DFT results

- cubic Y2O3, vacancy–nitrogen complex (V_{O}–N_{O}), charge +1, C1 symmetry, local vibrational mode: the only one, mainly a stretch of Y-N: RPBE at r2SCAN's lattice (remark: its lab check passed, but had no case like this) harm. freq. 667 cm-1
- (101)-oriented alpha-cristobalite SiO2 with 4.9 Q3 Si-OH surface sites per nm², band of the Si-O stretch of OH bonded to Si (mixed with the bend of OH bonded to Si; motion of the slab's own bonds; 9 modes per cell) at the reacting site before the step O-H* + Hf(OiPr)4 → O-Hf(OiPr)3* + iPrOH, 1.6 nm² cell: r2SCAN+rVV10 (remark: such values missed their lab check in r2SCAN+rVV10) intensity-weighted mean harmonic frequency 920 cm-1, harmonic band position after H → D exchange 866 cm-1
- bare ruthenium (0001) substrate, band of the symmetric stretch of H bonded to Ru and Si (mixed with the antisymmetric stretch of H bonded to Ru and Si; 2 modes per cell) at the reacting site before the step SiH3* → SiH2* + H* (earlier: SiH4 dissociates at its bond to H), 1.0 nm² cell: r2SCAN+rVV10 (remark: such values missed their lab check in r2SCAN+rVV10; other bonds also changed, which the equation doesn't show) intensity-weighted mean harmonic frequency 1789 cm-1, harmonic band position after H → D exchange 1271 cm-1
- hydroxylated monoclinic HfO2(-111), with 2.3 terminal OH and 2.3 bridging OH per nm², band of the bend of OH bonded to two Hf (the higher in wavenumber of 2 such; 3 modes per cell) at the reacting site before the step O-H* + TiCl4 → O-TiCl3* + HCl, 1.3 nm² cell: rev-vdW-DF2 (remark: such values missed their lab check in r2SCAN+rVV10) intensity-weighted mean harmonic frequency 1073 cm-1